Calculated properties

Task: estimate the r2SCAN+rVV10 result for a surface O atom (bonded to Pt, and to C of the adsorbate; 0.9 Å above the adsorbate-free surface's top heavy atom) beside reacted acetic acid (split into C2H3O (on O and Pt) and OH (on Pt)) on Pt(111)-(2×2) with 0.25 ML of O in fcc sites (θ = 0.94 nm⁻²) (remark: other products may be lower).
Answer: bond length O-Pt 2.07 Å and bond length O-C (to the adsorbate) 1.27 Å